Within r2SCAN+rVV10, rutile-type tin dioxide (100) covered by rhenium (0001) (remark: the interface didn't stay intact) is found to have a spacing of 1.23 Å.
NiAl(110) on Al2O3(11−20) (corundum structure) was studied in r2SCAN+rVV10, where its spacing equals 1.80 Å.
Within r2SCAN+rVV10, rock salt-type sodium chloride (001) covered by titanium (0001) is found to have a spacing of 1.97 Å.
BaO-terminated cubic perovskite-type barium stannate (001) covered by rhodium (111) was studied in r2SCAN+rVV10, where its spacing equals 2.62 Å.